Simulation summary

zinc-blende AlAs [F-43m], Sb on Al's site, neutral, 1e20 defects/cm³, 300 K, relaxation-time approximation | PBEsol (partly with r²SCAN force constants) + T-matrix and Boltzmann transport (remark: the same calculation in r2SCAN missed its lab check; from a small supercell, whose images affect the defect strongly) | phonon frequency (below which 50% of the heat is carried): 2.6 THz | phonon mean free path (below which 50% of the heat is carried): 84 nm
anatase (TiO₂), point defect Se(O) | DD-RSH-CAM | transition level above valence band (+2/0): 3.21 eV | transition level below conduction band (+2/0): 1.45 eV
bare TiN(100) slab, reaction [C4H10O3P]* + Ru(tmm)(CO)3 → [C4H10O3P]Ru(tmm)(CO)2* + CO (Ru(tmm)(CO)3 = tricarbonyl(trimethylenemethane)ruthenium) at a full inhibitor layer of butylphosphonic acid (bound by BuPO3H2 → PC4H10O3* + ½ H2; 5.6 per nm²), surface cell area 1.78 nm² | optB88-vdW//r²SCAN+rVV10 (remark: not checked against measurements; from a constrained structure, not a true saddle) | transition-state energy (relative to the separated reactants): 8.85 eV
cubic InZrCu₂ [Fm3̄m, cubic], r²SCAN geometry | r²SCAN + Boltzmann transport with a constant mean free path (remark: this method missed its lab check) | apparent carrier density from the size of the mean Hall coefficient at 295 K: 2.76 ×10²² cm⁻³ | Hall mobility at 295 K per nm of mean free path: 1.73 cm²/(V s)
EtSH adsorbed on bare monoclinic HfO2(-111), not dissociated, surface concentration 0.76E14 cm-2 | rev-vdW-DF2//r²SCAN+rVV10 (remark: not checked against measurements; at best metastable, as a reacted form is lower in r2SCAN+rVV10) | adsorption energy (negative if bound): -1.03 eV
O vacancy near the Al₂O₃/As-terminated In₀.₅Ga₀.₅As(001) interface, 1.0 Å into the amorphous Al2O3 from interface 1, the upper As-terminated (001) face of In0.5Ga0.5As against Al2O3 | HISS (remark: one site in one model; shallow levels aren't counted; includes a wider rearrangement of the stack) | stable charge across the gap of In0.5Ga0.5As: 0.00 e
the gas-phase reaction MoOCl4 + SiH4 → Mo(O)HCl3 + SiH3Cl | r²SCAN-D4//PBE0-D3(BJ) (remark: not checked against measurements) | reaction enthalpy at 298 K: -14.1 kJ/mol
Si(111) with one F bonded to every outermost Si atom, etch step (*Si)3SiF + HF(g) → (*Si)2SiF2 + *SiH (HF breaking the Si-Si back bond), 1.15 nm² supercell | rev-vdW-DF2//r²SCAN+rVV10 (remark: not checked against measurements) | adsorption energy before reaction (negative if bound): -0.09 eV | reaction energy (from the separated reactants to the product): -0.40 eV
the gas-phase dissociative electron attachment e⁻ + La(OH) → La + OH⁻ | PBE0-D3(BJ)//ωB97X-D3(BJ) (remark: not checked against measurements; an atom's spin-orbit lowering may be too small) | thermochemical threshold energy at 0 K: 3.63 eV
bare CoSi2(111), ending in a Si-Co-Si trilayer, C atom (bonded to H and C, and to Si and Co of the surface; one of 2 alike) of intact adsorbed C2H2, coverage 0.91 per nm² | PBEsol ΔSCF on r²SCAN+rVV10 geometries (remark: not checked against measurements) | core-level C 1s binding-energy shift (relative to C bonded to H and C in gaseous C2H2, after adding the adsorbate-free surface's work function): -2.72 eV
amorphous SiO2 with 4.1 OH per nm², bis(ethylcyclopentadienyl)ruthenium adsorbed on a full inhibitor layer of (3-aminopropyl)triethoxysilane (bound by APTES + H* → SiC7H18NO2* + C2H6O; 1.4 per nm²), less one molecule per cell,, 1.45 nm² cell | optB88-vdW//r²SCAN+rVV10 (remark: not checked against measurements; one patch of a glass that a learned potential made; the slab has a lower form) | molecular adsorption energy (negative if bound): -1.49 eV
cyclo[CCH₂CH₂CHCCH₂CH₂CH]* → cyclo[CCH₂CH₂CHCCHCH₂CH]* + H* on Ir(111) | harmonic transition-state theory on r²SCAN+rVV10//rev-vdW-DF2 (remark: the same calculation in rev-vdW-DF2 missed its lab check on barriers) | log10 of the forward rate constant in s⁻¹ (200 °C): 10.7 | log10 of the forward rate constant in s⁻¹ (300 °C): 11.1 | log10 of the forward rate constant in s⁻¹ (400 °C): 11.4 | log10 of the backward rate constant in s⁻¹ (300 °C, per site at unit coverages): 6.4
Ru (0001), bare, trichloro(cyclopentadienyl)hafnium adsorbed on a full inhibitor layer of butanethiol (bound by BuSH → C4H9S* + ½ H2; 5.7 per nm²), 1.57 nm² supercell, gas pressure 10 Pa | transition-state theory on rev-vdW-DF2//r²SCAN+rVV10 (remark: not checked against measurements; with estimated vibrations) | log10 of the equilibrium fractional coverage by the intact molecule, ignoring reactions (250 °C): -10.6
polar o-HfO₂ with 6.25% of the cations replaced by Al and 1.56% of the O sites left vacant as compensation, coherent with the (001) plane of the polar phase at -1% biaxial strain, in its own most stable orientation, one SQS supercell (Hf₃₀Al₂O₆₃) | LDA (remark: not checked against measurements) | shortest edge of the pseudocubic cell: 4.909 Å | middle edge of the pseudocubic cell: 5.020 Å | longest edge of the pseudocubic cell: 5.115 Å
single N atom adsorbed on the pristine β-Mo₂N(001) surface | r²SCAN+rVV10 (remark: this method missed its lab check on barriers; the slab's magnetism may be an artefact) | hopping diffusion barrier in the easiest direction: 1.167 eV | hopping diffusion barrier in the second easiest direction: 2.319 eV
4H-SiC [P63mc], C on Si's site next to a vacancy of Si, 4H polytype, charge -1, spin 3/2, on the hexagonal site of Si and the quasi-cubic site of Si, about Cs symmetry, nucleus: C with 4 C at 1.57 to 1.69 Å, part of the defect, 1.57 Å from the atom with the most spin | r²SCAN on HSE06 geometries | net spin on the atom (in its Voronoi cell): -0.015 electrons